{"compound": "cubic ZrN (zirconium(III) nitride)", "space_group": "Fm-3m, No. 225", "system": "Bi dissolved, chemical potentials bounded by the elemental phases or spontaneous vacancy formation, competing compounds not considered", "method": "RPBE on r2SCAN geometries", "remark": "the same calculation in r2SCAN missed its lab check", "Q (V_Zr mechanism, equilibrium, Zr-rich, from the most stable site) [eV]": 5.62, "activation energy for N-vacancy-mediated diffusion at equilibrium under Zr-rich conditions, referenced to the most stable site [eV]": 3.77, "activation energy for Zr-vacancy-mediated diffusion at equilibrium under N-rich conditions, referenced to the most stable site [eV]": 3.65, "Q (V_N mechanism, equilibrium, N-rich, from the most stable site) [eV]": 9.68}
{"compound": "ZrC", "space_group": "Fm-3m", "system": "dissolved Rh, rich limits set by the pure elements or spontaneous vacancies, ignoring other compounds", "method": "RPBE on r2SCAN geometries", "remark": "the same calculation in r2SCAN missed its lab check; this route is in doubt", "Q (V_Zr mechanism, equilibrium, Zr-rich, from the most stable site) [eV]": 9.73, "activation energy for Zr-vacancy-mediated diffusion at equilibrium under C-rich conditions, referenced to the most stable site [eV]": 8.83}